Simulation summary

compound  system  method  remark  result
amorphous phase of In-Ga-Zn-O with 3:2:1 cation stoichiometry  O atom (bonded to 3 In; to 2 In and 1 Ga without the defect; 1.79 Å from the defect) at an O vacancy (charge +2; the missing O was bonded to 2 In and 1 Ga; nearest metals In at 2.0 Å, In at 2.4 Å, Ga at 2.6 Å, Ga at 3.0 Å and Ga at 3.4 Å)  HSE06 on r²SCAN geometries  such values missed their lab check; a learned potential made the glass  quadrupole coupling C_Q of ¹⁷O 3.81 MHz
amorphous InGaZnO4 of low density (5.24 g/cm³)  O atom (bonded to 1 In, 1 Ga and 1 Zn; 3.77 Å from the defect) at interstitial H (charge -1; as a hydroxyl; nearest metals Zn at 2.5 Å, In at 2.5 Å, In at 2.6 Å, Zn at 2.6 Å and In at 3.6 Å)  HSE06 on r²SCAN geometries  such values missed their lab check; a learned potential made the glass; metals trap two of the electrons, and in HSE06 such forms are almost never as stable as charge +1; includes a lasting rearrangement of the glass  quadrupole coupling C_Q of ¹⁷O 4.37 MHz
amorphous phase of In-Ga-Zn-O with 2:1:1 cation stoichiometry  O atom (bonded to 3 In; 1.61 Å from the defect) at interstitial H (charge -1; as a hydroxyl; nearest metals In at 2.8 Å, In at 2.8 Å, In at 2.9 Å, In at 3.0 Å and In at 3.1 Å)  LAK on r²SCAN geometries  such values missed their lab check; a learned potential made the glass; it may ionize in a larger cell; metals trap two of the electrons, and in HSE06 such forms are almost never as stable as charge +1; includes a lasting rearrangement of the glass; the sign means little, as η is near 1  quadrupole coupling C_Q of ¹⁷O -2.51 MHz
amorphous phase of In-Ga-Zn-O with 4:2:3 cation stoichiometry  O atom (bonded to 2 In and 1 Zn; 3.54 Å from the defect) at an O vacancy (charge +2; the missing O was bonded to 2 In, 1 Ga and 1 Zn; nearest metals Ga at 2.1 Å, In at 2.4 Å, In at 2.5 Å, Zn at 2.7 Å and In at 3.0 Å)  HSE06 on r²SCAN geometries  such values missed their lab check; a learned potential made the glass  quadrupole coupling C_Q of ¹⁷O 5.87 MHz
amorphous Ga2O3  O atom (bonded to 3 Ga at 1.79 to 2.22 Å), pristine, quenched model 2  LAK on r²SCAN geometries  such values missed their lab check; a learned potential made the glass  quadrupole coupling C_Q of ¹⁷O 5.33 MHz
a-Ga-Zn-O (cation ratio Ga:Zn = 2:1)  O atom (bonded to 2 Ga and 1 Zn; 3.62 Å from the defect) at interstitial H (charge -1; as H on metal; nearest metals Ga at 1.6 Å, Ga at 1.9 Å, Ga at 2.6 Å, Zn at 2.7 Å and Zn at 3.2 Å)  LAK on r²SCAN geometries  such values missed their lab check; a learned potential made the glass; usually not the lowest form at this charge  quadrupole coupling C_Q of ¹⁷O 5.69 MHz
amorphous phase of In-Ga-Zn-O with 2:2:1 cation stoichiometry  O atom (bonded to 1 In and 2 Ga; 3.00 Å from the defect) at interstitial H (charge -1; as H on metal; nearest metals Zn at 1.7 Å, Ga at 1.7 Å, Ga at 3.1 Å, Ga at 3.4 Å and Zn at 3.5 Å)  HSE06 on r²SCAN geometries  such values missed their lab check; a learned potential made the glass; usually not the lowest form at this charge  quadrupole coupling C_Q of ¹⁷O 5.58 MHz
amorphous phase of In-Ga-Zn-O with 10:1:1 cation stoichiometry  O atom (bonded to 4 In; 3.23 Å from the defect) at interstitial H (charge -1; as H on metal; nearest metals In at 1.9 Å, In at 2.2 Å, In at 2.5 Å, In at 3.4 Å and In at 3.6 Å)  r2SCAN  such values missed their lab check; a learned potential made the glass; usually not the lowest form at this charge; includes a lasting rearrangement of the glass  quadrupole coupling C_Q of ¹⁷O 1.83 MHz; field-gradient asymmetry η 0.81
a-In-Zn-O (cation ratio In:Zn = 1:5)  O atom (bonded to 1 In and 3 Zn; 3.46 Å from the defect) at an O vacancy holding one H (charge +1; as H on metal; the missing O was bonded to 4 Zn; nearest metals Zn at 2.0 Å, Zn at 2.1 Å, Zn at 2.2 Å, Zn at 2.6 Å and Zn at 3.6 Å)  LAK on r²SCAN geometries  such values missed their lab check; a learned potential made the glass; includes a lasting rearrangement of the glass  quadrupole coupling C_Q of ¹⁷O 5.21 MHz
amorphous phase of In-Ga-Zn-O with 3:1:1 cation stoichiometry  O atom (bonded to 3 In and 1 Ga at 1.87 to 2.32 Å), pristine, quenched model 2  r2SCAN  such values missed their lab check; a learned potential made the glass  quadrupole coupling C_Q of ¹⁷O 2.71 MHz; field-gradient asymmetry η 0.40
amorphous phase of In-Ga-Zn-O with 1:1:4 cation stoichiometry  O atom (bonded to 2 Ga and 1 Zn; 2.97 Å from the defect) at an O vacancy holding one H (charge -1; as H on metal; the missing O was bonded to 2 Ga and 1 Zn; nearest metals Ga at 1.8 Å, Zn at 1.9 Å, Ga at 2.7 Å, Ga at 3.1 Å and Ga at 3.4 Å)  LAK on r²SCAN geometries  such values missed their lab check; a learned potential made the glass; it may ionize in a larger cell; metals trap two of the electrons, and in HSE06 such forms are almost never as stable as charge +1  quadrupole coupling C_Q of ¹⁷O 4.63 MHz
amorphous phase of In-Ga-Zn-O with 3:1:2 cation stoichiometry  O atom (bonded to 2 In and 2 Ga at 1.86 to 2.34 Å), pristine, quenched model 5  LAK on r²SCAN geometries  such values missed their lab check; a learned potential made the glass  quadrupole coupling C_Q of ¹⁷O 3.37 MHz